DFT results

1. solid W(C5H4tBu)2H2, molecular solid, space group: P-1, formula units per primitive cell: 2, packing: hypothetical, from the Mo analog: rev-vdW-DF2 mean W-C bond length 2.300 Å, shortest intermolecular H-H contact 2.05 Å, shortest intermolecular C-H contact 2.78 Å, shortest intermolecular C-C contact 3.47 Å, shortest intermolecular W-C contact 4.25 Å
2. W(C2HF6P)(CO)5(s) (C2HF6P = FC(F)(F)PC(F)(F)F in SMILES notation), molecular crystal in the P-1 structure, primitive cell of 2 formula units: rev-vdW-DF2 mean W-C bond length 2.043 Å, mean W-P bond length 2.455 Å, shortest intermolecular O-H contact 2.27 Å, shortest intermolecular O-C contact 3.18 Å, shortest intermolecular F-F contact 2.90 Å, shortest intermolecular W-O contact 4.05 Å